Calculated properties

r2SCAN+U gives Mn5O8 (R-3m, no. 166) a magnetisation of 1.59 T and a lead of parallel spins over the best other order of 3 meV per magnetic atom.
r²SCAN predicts that Sc17Ti4Ta4C21 (P-1) (remark: the magnetic order is undecided) has a magnetisation of 0.05 T and a size of the spin polarisation at Fermi level of 73 %.
r2SCAN+U predicts that Mg8CdMo15O32 (Cm) has a magnetisation of 0.00 T and a lead of parallel spins over the best other order of -197 meV per magnetic atom.
r2SCAN+U predicts that Sr7GdMn8Se8O48 (P1, no. 1) (remark: the magnetic order is undecided) has a magnetisation of 0.10 T.
r²SCAN predicts that ThCo5 (P6/mmm) has a magnetisation of 0.96 T and a size of the spin polarisation at Fermi level of 72 %. In the lab, it shows a saturation moment per atom of 0.783 μB (0 K).
r2SCAN+U predicts that CuNi4O5 (I4/m, no. 87) has a magnetisation of 0.00 T and a lead of parallel spins over the best other order of -103 meV per magnetic atom.
r2SCAN+U predicts that NiSO4 (Cmcm, no. 63) has a magnetisation of 0.00 T and a lead of parallel spins over the best other order of -10 meV per magnetic atom.